Q: What does phonons alone in r²SCAN, at 300 K give for AuCu3-type Ir$_3$U?
A: The r2SCAN electron mean free path at room temperature is 4.4 nm.

Task: estimate the phonons alone in r²SCAN, at 300 K result for D022 Al$_3$Ti.
Answer: r2SCAN electron mean free path at room temperature 16.0 nm

Task: estimate the phonons alone in r²SCAN, at 300 K result for BaTl$_3$ (P6$_3$/mmc).
Answer: r2SCAN electron mean free path at room temperature 3.5 nm

Q: What does phonons alone in r²SCAN, at 300 K give for Ac2GeBr (R-3m)?
A: The r2SCAN electron mean free path at room temperature is 5.5 nm.

Q: What does phonons alone in r²SCAN, at 300 K give for Au$_7$Rb$_4$Sn$_2$ (R-3m)?
A: The r2SCAN electron mean free path at room temperature is 5.5 nm.

Q: What does phonons alone in r²SCAN, at 300 K give for CuZr$_3$ (P4/mmm)?
A: The r2SCAN electron mean free path at room temperature is 4.1 nm.

Q: What does phonons alone in r²SCAN, at 300 K give for rock-salt AsSn (Fm-3m)?
A: The r2SCAN electron mean free path at room temperature is 10.4 nm.

Task: estimate the phonons alone in r²SCAN, at 300 K result for Al$_5$LaNiPd (Imm2).
Answer: r2SCAN electron mean free path at room temperature 13.3 nm

Task: estimate the phonons alone in r²SCAN, at 300 K result for Mg$_2$Si$_2$Sr (I4/mmm).
Answer: r2SCAN electron mean free path at room temperature 10.5 nm

Task: estimate the phonons alone in r²SCAN, at 300 K result for NiAlSi (F-43m).
Answer: r2SCAN electron mean free path at room temperature 14.2 nm

Q: What does phonons alone in r²SCAN, at 300 K give for Li$_3$Pd (Fm-3m)?
A: The r2SCAN electron mean free path at room temperature is 12.8 nm.

Task: estimate the phonons alone in r²SCAN, at 300 K result for PtTeSe (P-3m1).
Answer: r2SCAN electron mean free path at room temperature 7.4 nm

Q: What does phonons alone in r²SCAN, at 300 K give for ISiY$_2$ (P6$_3$/mmc)?
A: The r2SCAN electron mean free path at room temperature is 6.6 nm.

Q: What does phonons alone in r²SCAN, at 300 K give for AlLa$_2$Si$_3$ (Imm2)?
A: The r2SCAN electron mean free path at room temperature is 10.0 nm.

Q: What does phonons alone in r²SCAN, at 300 K give for H$_2$Na$_2$Pt (Immm)?
A: The r2SCAN electron mean free path at room temperature is 40.7 nm.

Q: What does phonons alone in r²SCAN, at 300 K give for YMgCdIn (F-43m)?
A: The r2SCAN electron mean free path at room temperature is 12.1 nm.

Q: What does phonons alone in r²SCAN, at 300 K give for Sc2BC2 (I4/mmm)?
A: The r2SCAN electron mean free path at room temperature is 8.0 nm.

Task: estimate the phonons alone in r²SCAN, at 300 K result for AsPdSr (P6$_3$/mmc).
Answer: r2SCAN electron mean free path at room temperature 5.5 nm

Q: What does phonons alone in r²SCAN, at 300 K give for Be$_5$Lu (P6/mmm)?
A: The r2SCAN electron mean free path at room temperature is 12.2 nm.

Task: estimate the phonons alone in r²SCAN, at 300 K result for NbW (Cmme).
Answer: r2SCAN electron mean free path at room temperature 10.8 nm

Task: estimate the phonons alone in r²SCAN, at 300 K result for GaLaNi$_4$ (P-6m2).
Answer: r2SCAN electron mean free path at room temperature 5.8 nm

Q: What does phonons alone in r²SCAN, at 300 K give for BaZn2SnBi (P4/nmm)?
A: The r2SCAN electron mean free path at room temperature is 8.2 nm.

Q: What does phonons alone in r²SCAN, at 300 K give for CaCsH$_4$Pd$_2$ (P4/mmm)?
A: The r2SCAN electron mean free path at room temperature is 29.2 nm.

Q: What does phonons alone in r²SCAN, at 300 K give for LiMgPdPt (F-43m)?
A: The r2SCAN electron mean free path at room temperature is 43.3 nm.